First-principles data

Mo2Cu3Cl9 [Cm, monoclinic] by r2SCAN+rVV10 => highest magnetic moment on any atom 1.65 μB, spontaneous magnetization 0.00 T
MnGe2 [I4/mcm] by DFT (r2SCAN) => highest magnetic moment on any atom 2.69 μB, spontaneous magnetization 0.00 T, magnitude of the spin polarization at the Fermi level 0.0 %, energy change from FM to the most stable non-FM ordering -18 meV per magnetic atom